First-principles data

r²SCAN predicts that UMn (Fd-3m, cubic) has a ρ of 14.54 g/cm^3, an energy above the convex hull of competing phases of -112 meV per atom, a cohesive energy of the solid of 4.46 eV/atom and a density of states at the Fermi level of 0.63 per eV per atom.
r²SCAN predicts that the (110) Co$_2$TaAl surface (Fm-3m, cubic) has a surface energy σ of 2.77 J/m².
r²SCAN gives Li$_2$GeS$_3$ (P6$_1$, hexagonal) an effective static dielectric constant seen by a point charge of 7.3.
HSE06+D3 predicts that Tl$_2$ZrSeS$_2$ (P2$_1$/m, monoclinic) has a computed E$_g$^dir of 1.06 eV, a computed fundamental gap including spin–orbit effects of 1.04 eV, a ρ of 7.09 g/cm^3 and an energy above the convex hull of competing phases of -8 meV per atom.
r²SCAN predicts that Sr$_2$NiIrO$_6$ (I4/m, tetragonal) has a formation energy per atom of -1.93 eV/atom.
r2SCANh gives Al$_{31}$BC$_{16}$Se$_8$S$_8$ (P1, triclinic) a total magnetic moment per atom of 0.00 μ_B/atom.
HSE gives PbMgCdO$_4$ (Imma, orthorhombic) a computed E$_g$^dir of 2.07 eV.
r²SCAN predicts that the (112) surface of Pd5AlGe (P4/mmm) (remark: on (112), with the saddle 0.74 eV below the gas) has a r2SCAN H$_2$S(g) dissociative chemisorption barrier of 0.00 eV.